vdW-DF-C09 predicts that the (110) surface of MoMn2Al [P4/mmm] (8.3 Å film) (remark: doubtful: it includes the strain energy of another functional's geometry) has a surface energy of 2.8 J/m².
GGA-PBEsol predicts that a (10$\bar{1}$0)-oriented Ag$_5$Se surface [P$\bar{6}$2m] (4.4 Å thick film) has a surface energy of 1.1 J/m².
r2SCAN+rVV10 gives a (0001)-oriented Co$_5$Ru$_2$ surface [R$\bar{3}$m] (14.2 Å thick film) (remark: doubtful: it includes the strain energy of another functional's geometry) a surface energy of 2.8 J/m².
HSE gives the (100) surface of SrCuMnGe2 [I-4m2] (8.4 Å film) (remark: doubtful: it includes the strain energy of another functional's geometry) a surface energy of 1.1 J/m².